We ran r2SCAN on NiCu10Al3 [P3m1] and found that its density of states N(E) averaged over approximately E_F ± 0.4 eV is 0.385 states/eV per atom.
We ran MACE-MPA-0 (machine-learned potential) on ScOF [R-3m] and found that its bulk modulus B is 144 GPa.
We ran PET-OMat-S (machine-learned potential) on SmTi2GaN [P4/mmm] (at 3 GPa) and found that its average volume per atom is 16.7 Å3/atom.
We ran HSE06 on SnPt3S8 [C2/m] (-1.2% biaxial strain in the (100) plane) and found that its calculated lowest direct bandgap is 1.961 eV.